Simulation summary

vacuum-separated HfO$_{2}$ (112) slab containing 8 cation planes and constructed from the tetragonal structure (space group P42/nmc), orientation given for a 3.6 × 3.6 × 5.2 Å bulk cell, each surface carrying 4 adsorbed H$_{2}$O per 36 Å²
functional: r²SCAN+rVV10
remark: not checked against measurements; it may have no barrier to the lower form; some molecules are loosely bound and turn easily; sensitive to the arrangement of H; only metastable; the k-mesh can miss a band edge
mean electron affinity χ of the two faces, referenced to the bulk conduction band minimum: 1.13 eV

an O vacancy near the interface of Al2O3 on 4H-SiC(0001), 0.8 Å into the amorphous Al2O3 from interface 1, the Si face, (0001), of 4H-SiC against Al2O3, at a site bonded to 1 Al + 1 Si, Fermi level at the VBM of 4H-SiC, against O2 molecules
functional: DFT-HSE06
remark: one site in one model; not checked against measurements
formation energy, charge state +1: 4.45 eV